At the DD-PBE0 on HSE06 geometries level, Ga on Hf's site next to Si on Hf's site in HfZrO4 (Pc) (polar orthorhombic phase, Hf and Zr in alternate (001) planes, charge 0, spin 1/2, about C1 symmetry, nucleus: Zr with 7 O at 2.01 to 2.39 Å, 2.39 Å from the atom with the most spin) (remark: a lower, rearranged state exists; the isotropic part lacks core polarization) shows an axial hyperfine parameter b of ⁹¹Zr (defined by A∥ = a + 2b) of -0.36 MHz.
According to r²SCAN on HSE06 geometries, scandium at the zirconium position next to lanthanum at the zirconium position in monoclinic zirconium dioxide (P2_1/c) (charge -1, spin 1/2, about C1 symmetry, nucleus: Zr with 7 O at 2.03 to 2.35 Å, 3.84 Å from the atom with the most spin) (remark: this charge is never the stable one; the isotropic part lacks core polarization; in a test radical the isotropic part was over 25% off the all-electron value) has an axial hyperfine parameter b of ⁹¹Zr (defined by A∥ = a + 2b) of -2.43 MHz.
According to DD-PBE0 on HSE06 geometries, phosphorus at the silicon position next to aluminum at the silicon position in zircon-type ZrSiO4 (charge +1, spin 1/2, about Cs symmetry, nucleus: Zr with 8 O at 2.12 to 2.34 Å, 2.34 Å from the atom with the most spin) (remark: the isotropic part lacks core polarization) has an axial hyperfine parameter b of ⁹¹Zr (defined by A∥ = a + 2b) of 0.36 MHz.